- Au8Ca2GaZn3 in C222: r2SCAN EFG Vzz (Ca) 0.66 ×10²¹ V/m², calcium electric field gradient (EFG) asymmetry parameter 0.07, size of the Ca NMR quadrupolar coupling CQ 0.651 MHz, highest Ca NQR frequency 0.139 MHz, EFG Vzz (Ga) -1.22 ×10²¹ V/m², gallium electric field gradient (EFG) asymmetry parameter 0.09
- CuMgNaS2 in P2/c: r2SCAN average volume per atom 21.2 Å3/atom
- C8H13Cl2N5O4Zn in P-1: r2SCAN+rVV10 mean atoms-in-molecules (AIM) charge on Zn 1.23 e, mean atoms-in-molecules (AIM) charge on C 0.95 e, mean atoms-in-molecules (AIM) charge on O -1.21 e, mean atoms-in-molecules (AIM) charge on N -1.31 e, mean atoms-in-molecules (AIM) charge on H 0.31 e, mean atoms-in-molecules (AIM) charge on Cl -0.68 e
- Cs2MnS4Ta in Fddd: r2SCAN+rVV10 magnitude of the Mn spin magnetic moment with spin-orbit coupling 3.67 μB, net spin moment with SOC 4.00 μB per formula unit
- Cu4MnNi3 in C2/m: r2SCAN calculated energy band gap 0.00 eV
- Nb4Rh5In in P4/mmm: r2SCAN formation enthalpy -0.46 eV atom⁻¹
- Ba3Ag2Si2 in C2/m: r2SCAN bare Drude plasma energy 2.38 eV, minimum principal-axis bare plasma energy ħω_p,min 1.28 eV, position of the lowest plasmon resonance 9.93 eV, αs (opaque sample) 56 %, luminous transmittance of a 10 nm thick film 36 %, width of the hyperbolic frequency range 0.00 eV
- Sr2RhAs2 in C2/m: r2SCAN+rVV10 mean atoms-in-molecules (AIM) charge on Sr 1.37 e, mean atoms-in-molecules (AIM) charge on Rh -0.60 e, mean atoms-in-molecules (AIM) charge on As -1.06 e
- AgCo3H2O12P3 in C2/c: r2SCAN+U shifted to the HSE06 gap n(0) 1.75, high-frequency dielectric constant ε∞ 3.05, real part of the complex refractive index at 589 nm 1.77, birefringence Δn at long wavelengths 0.044, Δn at 589 nm 0.046, Abbe number (νd) 57
- Fe10GaB3 in Fm-3m: r2SCAN Js 1.82 T, spin polarisation P(EF) -26 %
- I3KLiNa in P21/m: r2SCAN+rVV10 mean atoms-in-molecules (AIM) charge on K 0.84 e, mean atoms-in-molecules (AIM) charge on Na 0.87 e, mean atoms-in-molecules (AIM) charge on Li 0.89 e, mean atoms-in-molecules (AIM) charge on I -0.86 e
- CH4O7P2Pu in P-1: r2SCAN+rVV10 shifted to the HSE06 gap index of refraction at 589 nm along a principal axis tilted 47° from b 1.76, index of refraction at 589 nm for light polarized 10° from the c-axis 1.80, refractive index at 589 nm in a direction 40° from the a axis 1.84